With LDA, we obtain for Cu-site Pt (next to 4 Al and 4 Cu) in D03 AlCu3 (Fm-3m) (1 in every 24 substituted) an a-axis lattice constant of 5.717 Å, a mean dopant–neighbour distance over the 8 closest atoms of 2.531 Å and a relative variation of the volume per atom of 1.238 %.
Calculations on a (11-20)-oriented surface of WC-type niobium(III) nitride (7.3 Å thick) with PBEsol yield a D(E) averaged from about 0.2 eV below to about 0.2 eV above E_F of 0.550 states/eV per atom.